Within DFT (r2SCAN), orthorhombic Hf₂TiSnZn₂N₂ (Amm2, #38) (remark: doubtful: the cell and its end members may not have kept one structure) is found to have a formation energy referenced to the Cmcm phases of HfTiZnN and HfSnZnN of 265.4 meV/atom.